{"compound": "MgMo2Si2", "space_group": "P4/mbm", "method": "HSE06", "E_f [eV per atom]": -0.38}